Calculated properties

Formula; System; Functional; Remark; Enthalpy at 298 K relative to the separated reactants [kJ/mol]
reactant complex of the gas-phase oxidative addition Ru(CH3)Cp(CO) + HBr → RuH(CH3)CpBr(CO); singlet; ωB97M-V//ωB97X-D3(BJ); not checked against measurements; -56.4